DFT results

BaPtSi [P2₁3] | r²SCAN | one-dimensional r.m.s. amplitude of vibration of barium atoms at 298 K 0.096 Å | one-dimensional r.m.s. amplitude of vibration of platinum atoms at 298 K 0.084 Å | one-dimensional r.m.s. amplitude of vibration of silicon atoms at 298 K 0.088 Å
MgPtO₃ [R3c] | r²SCAN | one-dimensional r.m.s. amplitude of vibration of magnesium atoms at 298 K 0.067 Å | one-dimensional r.m.s. amplitude of vibration of platinum atoms at 298 K 0.047 Å | one-dimensional r.m.s. amplitude of vibration of oxygen atoms at 298 K 0.066 Å
Ba₂GaGeN [P2₁/m] | r²SCAN+rVV10 | one-dimensional r.m.s. amplitude of vibration of barium atoms at 298 K 0.102 Å | one-dimensional r.m.s. amplitude of vibration of gallium atoms at 298 K 0.097 Å | one-dimensional r.m.s. amplitude of vibration of germanium atoms at 298 K 0.104 Å | one-dimensional r.m.s. amplitude of vibration of nitrogen atoms at 298 K 0.112 Å
TaS₄ [C2/c] | r²SCAN+rVV10 | one-dimensional r.m.s. amplitude of vibration of tantalum atoms at 298 K 0.109 Å | one-dimensional r.m.s. amplitude of vibration of sulfur atoms at 298 K 0.131 Å
Zn₂FeSbO₆ [R3] | r²SCAN+U | one-dimensional r.m.s. amplitude of vibration of zinc atoms at 298 K 0.082 Å | one-dimensional r.m.s. amplitude of vibration of iron atoms at 298 K 0.065 Å | one-dimensional r.m.s. amplitude of vibration of antimony atoms at 298 K 0.054 Å | one-dimensional r.m.s. amplitude of vibration of oxygen atoms at 298 K 0.075 Å
CrB-type ZrAl [Cmcm] | r²SCAN | one-dimensional r.m.s. amplitude of vibration of zirconium atoms at 298 K 0.072 Å | one-dimensional r.m.s. amplitude of vibration of aluminum atoms at 298 K 0.082 Å
SmB3O6 [C2/c] | r²SCAN | one-dimensional r.m.s. amplitude of vibration of samarium atoms at 298 K 0.066 Å | one-dimensional r.m.s. amplitude of vibration of boron atoms at 298 K 0.070 Å | one-dimensional r.m.s. amplitude of vibration of oxygen atoms at 298 K 0.087 Å
Rb₂Cu(H₂P₂O₇)₂·2H₂O [P1̄] | r²SCAN | one-dimensional r.m.s. amplitude of vibration of rubidium atoms at 298 K 0.166 Å | one-dimensional r.m.s. amplitude of vibration of copper atoms at 298 K 0.123 Å | one-dimensional r.m.s. amplitude of vibration of hydrogen atoms at 298 K 0.189 Å | one-dimensional r.m.s. amplitude of vibration of phosphorus atoms at 298 K 0.121 Å | one-dimensional r.m.s. amplitude of vibration of oxygen atoms at 298 K 0.153 Å
calcium gallium sulfide [Cccm] | r²SCAN | one-dimensional r.m.s. amplitude of vibration of calcium atoms at 298 K 0.121 Å | one-dimensional r.m.s. amplitude of vibration of gallium atoms at 298 K 0.097 Å | one-dimensional r.m.s. amplitude of vibration of sulfur atoms at 298 K 0.100 Å
SrZnPF [P4/nmm] | r²SCAN | one-dimensional r.m.s. amplitude of vibration of strontium atoms at 298 K 0.091 Å | one-dimensional r.m.s. amplitude of vibration of zinc atoms at 298 K 0.100 Å | one-dimensional r.m.s. amplitude of vibration of phosphorus atoms at 298 K 0.088 Å | one-dimensional r.m.s. amplitude of vibration of fluorine atoms at 298 K 0.099 Å
NaLiNi(PO₄)F [P2₁/c] | r²SCAN+U | one-dimensional r.m.s. amplitude of vibration of sodium atoms at 298 K 0.120 Å | one-dimensional r.m.s. amplitude of vibration of lithium atoms at 298 K 0.114 Å | one-dimensional r.m.s. amplitude of vibration of nickel atoms at 298 K 0.072 Å | one-dimensional r.m.s. amplitude of vibration of phosphorus atoms at 298 K 0.067 Å | one-dimensional r.m.s. amplitude of vibration of oxygen atoms at 298 K 0.096 Å | one-dimensional r.m.s. amplitude of vibration of fluorine atoms at 298 K 0.093 Å
Pt₂AlCrO₈ [Immm] | r²SCAN | one-dimensional r.m.s. amplitude of vibration of platinum atoms at 298 K 0.044 Å | one-dimensional r.m.s. amplitude of vibration of aluminum atoms at 298 K 0.059 Å | one-dimensional r.m.s. amplitude of vibration of chromium atoms at 298 K 0.052 Å | one-dimensional r.m.s. amplitude of vibration of oxygen atoms at 298 K 0.066 Å
disodium tellurite [P2₁/c] | r²SCAN | one-dimensional r.m.s. amplitude of vibration of sodium atoms at 298 K 0.124 Å | one-dimensional r.m.s. amplitude of vibration of tellurium atoms at 298 K 0.089 Å | one-dimensional r.m.s. amplitude of vibration of oxygen atoms at 298 K 0.111 Å
CrMoSe₂S₂ [P6̄m2] | r²SCAN+rVV10 | one-dimensional r.m.s. amplitude of vibration of chromium atoms at 298 K 0.081 Å | one-dimensional r.m.s. amplitude of vibration of molybdenum atoms at 298 K 0.067 Å | one-dimensional r.m.s. amplitude of vibration of selenium atoms at 298 K 0.086 Å | one-dimensional r.m.s. amplitude of vibration of sulfur atoms at 298 K 0.078 Å
Cs₇Au₅O₂ [Immm] | r²SCAN | one-dimensional r.m.s. amplitude of vibration of cesium atoms at 298 K 0.187 Å | one-dimensional r.m.s. amplitude of vibration of gold atoms at 298 K 0.213 Å | one-dimensional r.m.s. amplitude of vibration of oxygen atoms at 298 K 0.148 Å
NaCuO [I4/mmm] | r²SCAN | one-dimensional r.m.s. amplitude of vibration of sodium atoms at 298 K 0.113 Å | one-dimensional r.m.s. amplitude of vibration of copper atoms at 298 K 0.106 Å | one-dimensional r.m.s. amplitude of vibration of oxygen atoms at 298 K 0.101 Å
rutile ferrous fluoride [P4₂/mnm] | r²SCAN+U | one-dimensional r.m.s. amplitude of vibration of iron atoms at 298 K 0.084 Å | one-dimensional r.m.s. amplitude of vibration of fluorine atoms at 298 K 0.111 Å
Ba₃LaBiS₆ [R3̄c] | r²SCAN+rVV10 | one-dimensional r.m.s. amplitude of vibration of barium atoms at 298 K 0.104 Å | one-dimensional r.m.s. amplitude of vibration of lanthanum atoms at 298 K 0.094 Å | one-dimensional r.m.s. amplitude of vibration of bismuth atoms at 298 K 0.090 Å | one-dimensional r.m.s. amplitude of vibration of sulfur atoms at 298 K 0.108 Å
pyr-iron trifluoride | r²SCAN+U | one-dimensional r.m.s. amplitude of vibration of iron atoms at 298 K 0.086 Å | one-dimensional r.m.s. amplitude of vibration of fluorine atoms at 298 K 0.119 Å
LaCrTeO6 [P-31c] | r²SCAN+U | one-dimensional r.m.s. amplitude of vibration of lanthanum atoms at 298 K 0.077 Å | one-dimensional r.m.s. amplitude of vibration of chromium atoms at 298 K 0.064 Å | one-dimensional r.m.s. amplitude of vibration of tellurium atoms at 298 K 0.059 Å | one-dimensional r.m.s. amplitude of vibration of oxygen atoms at 298 K 0.085 Å
Bi4GeTe6S [P-3m1] | r²SCAN+rVV10 | one-dimensional r.m.s. amplitude of vibration of bismuth atoms at 298 K 0.118 Å | one-dimensional r.m.s. amplitude of vibration of germanium atoms at 298 K 0.138 Å | one-dimensional r.m.s. amplitude of vibration of tellurium atoms at 298 K 0.105 Å | one-dimensional r.m.s. amplitude of vibration of sulfur atoms at 298 K 0.115 Å
CoSnTeO₆ [P3̄1c] | r²SCAN+U | one-dimensional r.m.s. amplitude of vibration of cobalt atoms at 298 K 0.077 Å | one-dimensional r.m.s. amplitude of vibration of tin atoms at 298 K 0.065 Å | one-dimensional r.m.s. amplitude of vibration of tellurium atoms at 298 K 0.057 Å | one-dimensional r.m.s. amplitude of vibration of oxygen atoms at 298 K 0.076 Å
CaSnO₂S [P4mm] | r²SCAN | one-dimensional r.m.s. amplitude of vibration of calcium atoms at 298 K 0.083 Å | one-dimensional r.m.s. amplitude of vibration of tin atoms at 298 K 0.066 Å | one-dimensional r.m.s. amplitude of vibration of oxygen atoms at 298 K 0.082 Å | one-dimensional r.m.s. amplitude of vibration of sulfur atoms at 298 K 0.093 Å
LaC6N9 [Cmcm] | r²SCAN | one-dimensional r.m.s. amplitude of vibration of lanthanum atoms at 298 K 0.105 Å | one-dimensional r.m.s. amplitude of vibration of carbon atoms at 298 K 0.139 Å | one-dimensional r.m.s. amplitude of vibration of nitrogen atoms at 298 K 0.162 Å
sodium octafluorotantalate [C2/c] | r²SCAN | one-dimensional r.m.s. amplitude of vibration of sodium atoms at 298 K 0.136 Å | one-dimensional r.m.s. amplitude of vibration of tantalum atoms at 298 K 0.088 Å | one-dimensional r.m.s. amplitude of vibration of fluorine atoms at 298 K 0.134 Å
copper sulphate [P2₁/m] | r²SCAN+rVV10 | one-dimensional r.m.s. amplitude of vibration of copper atoms at 298 K 0.128 Å | one-dimensional r.m.s. amplitude of vibration of sulfur atoms at 298 K 0.111 Å | one-dimensional r.m.s. amplitude of vibration of oxygen atoms at 298 K 0.132 Å
SrWF₅ [C2/c] | r²SCAN+U | one-dimensional r.m.s. amplitude of vibration of strontium atoms at 298 K 0.097 Å | one-dimensional r.m.s. amplitude of vibration of tungsten atoms at 298 K 0.087 Å | one-dimensional r.m.s. amplitude of vibration of fluorine atoms at 298 K 0.173 Å
titanium(II) bromide [P3̄m1] | r²SCAN+U+rVV10 | one-dimensional r.m.s. amplitude of vibration of titanium atoms at 298 K 0.121 Å | one-dimensional r.m.s. amplitude of vibration of bromine atoms at 298 K 0.122 Å
φ-Mn₃Al₁₀ | r²SCAN | one-dimensional r.m.s. amplitude of vibration of manganese atoms at 298 K 0.064 Å | one-dimensional r.m.s. amplitude of vibration of aluminum atoms at 298 K 0.081 Å
Hf₂ZrNi₄As₄ [Pm] | r²SCAN | one-dimensional r.m.s. amplitude of vibration of hafnium atoms at 298 K 0.066 Å | one-dimensional r.m.s. amplitude of vibration of zirconium atoms at 298 K 0.065 Å | one-dimensional r.m.s. amplitude of vibration of nickel atoms at 298 K 0.080 Å | one-dimensional r.m.s. amplitude of vibration of arsenic atoms at 298 K 0.070 Å
Cr₄SnS₈ [F4̄3m] | r²SCAN | one-dimensional r.m.s. amplitude of vibration of chromium atoms at 298 K 0.083 Å | one-dimensional r.m.s. amplitude of vibration of tin atoms at 298 K 0.081 Å | one-dimensional r.m.s. amplitude of vibration of sulfur atoms at 298 K 0.087 Å
corundum-type Co₄Nb₂O₉ | r²SCAN+U | one-dimensional r.m.s. amplitude of vibration of cobalt atoms at 298 K 0.078 Å | one-dimensional r.m.s. amplitude of vibration of niobium atoms at 298 K 0.067 Å | one-dimensional r.m.s. amplitude of vibration of oxygen atoms at 298 K 0.082 Å